Computed values

## InGeIrO6 (P-31c)
DFT-r2SCAN results
electron effective mass: 1.30 m₀

## YPd7 (Fm-3m)
DFT-r2SCAN results
K_0: 158 GPa

## Ni3CrSe2S2 (Cmm2)
DFT-r2SCAN results
occupation n_3p per S atom: 4.5
band center ε_3p − E_F of occupied S states: -4.81 eV

## C20H17GeN (P-1)
r2SCAN+rVV10 results
principal EFG component V_zz at the N site: -7.71 ×10²¹ V/m²
N quadrupolar asymmetry parameter η_Q: 0.16
magnitude of the N quadrupole coupling constant: 3.81 MHz
frequency of the uppermost N NQR line: 3.01 MHz
principal EFG component V_zz at the Ge site: 7.92 ×10²¹ V/m²
Ge quadrupolar asymmetry parameter η_Q: 0.11